Simulation summary

According to ωB97X-D3(BJ), the transition state of the gas-phase ligand exchange MoO2Cl2 + SiF4 → MoO2ClF + SiClF3 (singlet path) has a magnitude of the imaginary frequency of 43 cm-1 and a total Hirshfeld charge on the first reactant's atoms of 0.19 e. According to ωB97X-D3(BJ), the first-order saddle point on the gas-phase ligand-exchange pathway from WO2Cl2 + SiH(CH3)3 to WH(O)2Cl + SiCl(CH3)3 (on the singlet potential energy surface) has a magnitude of the imaginary frequency of 167 cm-1, a W-Si distance (additional bond between the two reactants) of 3.23 Å, a W-Si Mayer bond order (additional bond between the two reactants) of 0.15 and a total Hirshfeld charge on the first reactant's atoms of -0.20 e.